sulfamide (O2N2H4S): calculated and measured properties

Formation energy: calculated: PBE -0.511 eV/atom | lab: -129.3 kcal/mol, or -0.623 eV/atom (formation enthalpy, 298 K)
Density: calculated: PBE 1.64 g/cm³ | lab: 1.807 g/cm³